Calculated properties

With r²SCAN, we obtain for Ni31B30 [C2/m] a magnetic moment per atom of 0.00 μB/atom.

Calculations on BaWS4 [I4_1/acd] with r2SCAN+rVV10 yield a bulk elastic modulus of 23 GPa.

With HSE06, we obtain for YWSbO6 [P2/c] a calculated energy band gap of 4.07 eV.

Calculations on Pt2Hf7N6 [P-3m1] with r²SCAN yield a bulk elastic modulus of 240 GPa.

With r²SCAN, we obtain for CdSe3I2(2-1-12) surface [P-3] (remark: perhaps lowered by a distortion) a γ_surf of 0.09 J m-2.

With r²SCAN, we obtain for Eu2B2O5 [P21/c] a magnetic moment per atom of 1.56 μB/atom.

With r²SCAN, we obtain for LuCo2B2(001) surface [I4/mmm] (different surface termination, without spin polarization) a γ_surf of 2.32 J m-2.

With r2SCAN+rVV10, we obtain for the (001) surface of GaS2 [P-1] a γ_surf of 0.29 J m-2.

Calculations on PrMg2Ni9 [R-3m] with r²SCAN yield a mean atomic volume of 13.3 Å3/atom.

Calculations on Ni5CuZnGa2As [R3m] with r2SCAN+rVV10 yield a magnetic moment per atom of 0.00 μB/atom.

With r²SCAN, we obtain for interstitial helium in CaPd2O5 [P-1] (remark: in a cell of 32 atoms) a single-atom helium binding energy in the host of -0.30 eV and a V(host + one He atom) − V(host) of 3.2 Å^3.

Calculations on NdAuIn(11-21) surface [P-62m] with r²SCAN yield a ΔE_H* (r2SCAN) of -0.60 eV, a r²SCAN adsorption energy of CO of -1.15 eV and a r²SCAN adsorption energy difference ΔE_H − ΔE_CO of 0.55 eV.

Calculations on Cu5InSi2Se8 [P1] with r2SCANh yield a formation energy of -0.44 eV/atom.

Calculations on LaMgAl3C2N2 [C2/m] with r²SCAN yield a calculated minimum vertical gap between the valence and conduction bands of 1.07 eV.

With r²SCAN, we obtain for BaNb8O14 [Pbam] a bulk elastic modulus of 192 GPa.

Calculations on NiPtGeSi(011) surface [P2_1/m] (spin-unpolarized) with r²SCAN yield a vacuum work function of 4.74 eV.